At the DFT (r2SCAN) level, YRh6Sb4 in #187 shows an average interband contribution to Im(ε) in the 800–2500 nm range of 24. According to DFT (r2SCAN), SrAg2In in #194 has an ωp of 5.54 eV, a √⟨v_F²⟩ of 8.56 ×10⁵ m/s, a ρλ of 14.7 ×10⁻¹⁶ Ω m², an ωp,min of 3.86 eV, a maximum Drude plasma frequency of 6.21 eV and a ρλ along the most favorable axis of 12.5 ×10⁻¹⁶ Ω m². According to DFT (r2SCAN), BaAu5In in #166 has an interband part of Im ε(ω) at a photon energy of 3 eV of 9.4 and an interband part of Im ε(ω) at a photon energy of 5 eV of 4.4. At the DFT (r2SCAN) level, Ca2Pd5Cu2Ag in #127 shows a zz component of the Ca electric-field-gradient tensor in its principal axis system of -1.37 ×10²¹ V/m², a Ca-site field-gradient asymmetry parameter of 0.23, a magnitude of e²qQ/h at the Ca site of 1.35 MHz, a highest-frequency Ca NQR line of 0.287 MHz, a zz component of the Cu electric-field-gradient tensor in its principal axis system of -6.71 ×10²¹ V/m² and a Cu-site field-gradient asymmetry parameter of 0.31.